Sc6Fe2Tl (Immm); r²SCAN, with a core hole; average Sc 2p3/2 core-electron binding energy (CEBE) in the core-hole approach 398.28 eV; site-to-site spread in Sc 2p3/2 binding energy (max − min) 0.25 eV
Sc6Al2N (#225); r²SCAN, with a core hole; average Sc 2p3/2 core-electron binding energy (CEBE) in the core-hole approach 398.38 eV; site-to-site spread in Sc 2p3/2 binding energy (max − min) 0.00 eV
Sc6FeSb2 (#189); r²SCAN, with a core hole; average Sc 2p3/2 core-electron binding energy (CEBE) in the core-hole approach 398.36 eV; site-to-site spread in Sc 2p3/2 binding energy (max − min) 0.39 eV